Q: What does r2SCAN on r2SCAN+rVV10 geometries give for a surface Pd atom (bonded to 9 Pd, and to I of the adsorbate; level with the adsorbate-free surface's top heavy atom; one of 6 alike) beside reacted SiH2I2 (split into SiH (on Pd), H (on Pd) and 2 × I (on Pd)) on pristine palladium (111) substrate (θ = 0.95 nm⁻²) (remark: other products may be lower)?
A: The Bader charge of Pd (ground state) is 0.00 e, the Bader charge of Pd (with the core hole, counting its charge) is 0.19 e and the range of the initial-state Pd 3d5/2 shifts over the like atoms (highest less lowest) is 0.16 eV.